We ran transition-state theory on r2SCAN+rVV10 (no better than guessing on published processes) on the initial uptake of MoO2Cl2 after the inhibitor 3-hexyne (100 Pa; a full layer wherever it stays) on bare tungsten(110) versus amorphous HfO2, OH coverage 6.7 nm⁻² (gas-phase precursor at a pressure of 10 Pa) (remark: this method missed its lab check on sticking probabilities; first steps on ideal surfaces, not a film's selectivity; one patch of a glass that a learned potential made; this approach missed its lab check on selectivity; uptake on W(110) is rough) and found that its log10 of the uptake selectivity for W(110) over HfO2 (ratio of rates) at 250 °C is -2.3, its log10 of the uptake selectivity for W(110) over HfO2 (ratio of rates) at 400 °C is -2.8 and its log10 of the uptake selectivity for W(110) over HfO2 (ratio of rates) at 550 °C is -3.1.